First-principles data

| Compound | System | Theory | Result |
|---|---|---|---|
| neutral Rb atom interacting with a neutral Ta atom in vacuum | lowest-energy state found, separate α and β spatial orbitals | scalar-relativistic r²SCAN | ⟨S²⟩ at 0.35 Å 2.01; ⟨S²⟩ at 0.4 Å 2.01; ⟨S²⟩ at 0.45 Å 2.01; ⟨S²⟩ at 0.5 Å 2.10; ⟨S²⟩ at 0.6 Å 2.04; ⟨S²⟩ at 0.7 Å 2.02 |
| neutral Cl atom interacting with a neutral Y atom in vacuum | lowest-energy state found, separate α and β spatial orbitals | scalar-relativistic r²SCAN | ⟨S²⟩ at 0.5 Å 0.00; ⟨S²⟩ at 0.6 Å 0.00; ⟨S²⟩ at 0.7 Å 0.00; ⟨S²⟩ at 0.8 Å 0.00; ⟨S²⟩ at 0.9 Å 0.00; ⟨S²⟩ at 1 Å 6.00 |
| neutral Co atom interacting with a neutral Pd atom in vacuum | lowest-energy state found, separate α and β spatial orbitals | scalar-relativistic r²SCAN | ⟨S²⟩ at 0.3 Å 0.90; ⟨S²⟩ at 0.35 Å 0.76; ⟨S²⟩ at 0.4 Å 0.76; ⟨S²⟩ at 0.45 Å 0.77; ⟨S²⟩ at 0.5 Å 0.77; ⟨S²⟩ at 0.6 Å 3.75 |
| neutral Na atom interacting with a neutral Mn atom in vacuum | lowest-energy state found, separate α and β spatial orbitals | scalar-relativistic r²SCAN | ⟨S²⟩ at 1.6 Å 6.28; ⟨S²⟩ at 1.8 Å 6.34; ⟨S²⟩ at 2 Å 6.40; ⟨S²⟩ at 2.2 Å 6.48; ⟨S²⟩ at 2.4 Å 6.55; ⟨S²⟩ at 2.6 Å 12.02 |
| an isolated pair of neutral O and Ag atoms | lowest electronic state found, spin-unrestricted | scalar-relativistic r²SCAN | ⟨S²⟩ at 1.1 Å 0.75; ⟨S²⟩ at 1.2 Å 0.75; ⟨S²⟩ at 1.3 Å 0.75; ⟨S²⟩ at 1.4 Å 0.76; ⟨S²⟩ at 1.5 Å 0.76; ⟨S²⟩ at 1.6 Å 0.76 |
| neutral Tc atom interacting with a neutral Hg atom in vacuum | lowest-energy state found, separate α and β spatial orbitals | scalar-relativistic r²SCAN | ⟨S²⟩ at 0.4 Å 3.76; ⟨S²⟩ at 0.45 Å 4.57; ⟨S²⟩ at 0.5 Å 0.75; ⟨S²⟩ at 0.6 Å 0.77; ⟨S²⟩ at 0.7 Å 0.77; ⟨S²⟩ at 0.8 Å 3.76 |
| an isolated pair of neutral Ni and Zn atoms | lowest electronic state found, spin-unrestricted | scalar-relativistic r²SCAN | ⟨S²⟩ at 2 Å 2.03; ⟨S²⟩ at 2.2 Å 2.03 |
| neutral W atom interacting with a neutral Pb atom in vacuum | lowest-energy state found, separate α and β spatial orbitals | scalar-relativistic r²SCAN | ⟨S²⟩ at 1.6 Å 2.44; ⟨S²⟩ at 1.8 Å 6.12; ⟨S²⟩ at 2 Å 6.22; ⟨S²⟩ at 2.2 Å 6.44; ⟨S²⟩ at 2.4 Å 6.30; ⟨S²⟩ at 2.6 Å 6.54 |